crystal, space group, theory, result, observed
monoclinic tristrontium uranate, P21/c, DFT (PBE), mass density 6.01 g/cc; E_compound − E_competing phases 22 meV/atom; E_coh 6.09 eV per atom, -
triclinic CdSb6S8I4, P-1, r²SCAN+rVV10, mass density 4.89 g/cc; E_compound − E_competing phases 0 meV/atom; E_coh 2.96 eV per atom, CdSb6S8I4 (triclinic): density = 4.86 g/cm³ (calculated from X-ray cell)
TiVO4, P21, r²SCAN+U, mass density 4.76 g/cc; E_compound − E_competing phases 70 meV/atom, -
hexagonal YPtGe, P63/mmc, r2SCAN meta-GGA, mass density 9.93 g/cc; E_compound − E_competing phases 54 meV/atom; E_coh 5.74 eV per atom; DOS at the Fermi level 0.65 per eV per atom, -